DFT results

[r²SCAN+SOC] KLi2SbCl6 (space group R-3): energy separation of the spin-split valence bands = 0.00 meV, α (VB spin splitting) = 0.00 eV Å, conduction band spin-splitting energy = 0.00 meV, spin-splitting parameter α of the conduction band = 0.00 eV Å
[r²SCAN+SOC] KPbSCl (space group R3m): energy separation of the spin-split valence bands = 22 meV, conduction band spin-splitting energy = 72 meV, spin-splitting parameter α of the conduction band = 0.87 eV Å
[r²SCAN+SOC] ilmenite-type TiSnO3 (space group R-3): energy separation of the spin-split valence bands = 0.00 meV, α (VB spin splitting) = 0.00 eV Å, conduction band spin-splitting energy = 0.00 meV, spin-splitting parameter α of the conduction band = 0.00 eV Å
[r²SCAN+SOC] cubic YIrZn4 (space group F-43m): energy separation of the spin-split valence bands = 2 meV, conduction band spin-splitting energy = 53 meV, spin-splitting parameter α of the conduction band = 0.28 eV Å
[r²SCAN+SOC] monoclinic RbAgYCl5 (space group C2/c): energy separation of the spin-split valence bands = 0.00 meV, α (VB spin splitting) = 0.00 eV Å, conduction band spin-splitting energy = 0.00 meV, spin-splitting parameter α of the conduction band = 0.00 eV Å
[r²SCAN+SOC] Zn2Ga2O5 (space group R3m): energy separation of the spin-split valence bands = 0.00 meV, conduction band spin-splitting energy = 0.00 meV
[r²SCAN+SOC] orthorhombic Cs2Pd3S4 (space group Fmmm): energy separation of the spin-split valence bands = 0.00 meV, α (VB spin splitting) = 0.00 eV Å, conduction band spin-splitting energy = 0.00 meV, spin-splitting parameter α of the conduction band = 0.00 eV Å
[r²SCAN+SOC] tetragonal ThOTe (space group P4/nmm): energy separation of the spin-split valence bands = 0.00 meV, α (VB spin splitting) = 0.00 eV Å, conduction band spin-splitting energy = 0.00 meV, spin-splitting parameter α of the conduction band = 0.00 eV Å